formula  space group  system  functional  result
Ba3V2SeS7  I2_13  temperature: 300  Boltzmann equation in PET-MAD, on a structure that the potential relaxed and DFT didn't  MLIP-BTE average phonon linewidth normalized by frequency at 300 K 8.61 %
Cd4BeSe5  I-4  (132) surface  r2SCAN+rVV10  surface energy σ 0.5 J m⁻²